Q: What does DFT-PBEsol give for Sr2GaTaO6 [I4/m] (-3% uniaxial strain along [001])?
A: The static permittivity is 30.4.
Measurements on unstrained Sr2GaTaO6 (complex perovskite) find a static permittivity of 27 (at microwave frequency).